Computed values

ZrSi₄GeN₈ (#82) by PET-MAD-S 1.6 (machine-learned potential) (remark: doubtful: the cell and its end members may not have kept one structure) -> excess enthalpy over a mechanical mixture of I-42d Si₂GeN₄ and I-42d ZrSi₂N₄ 80.41 meV/atom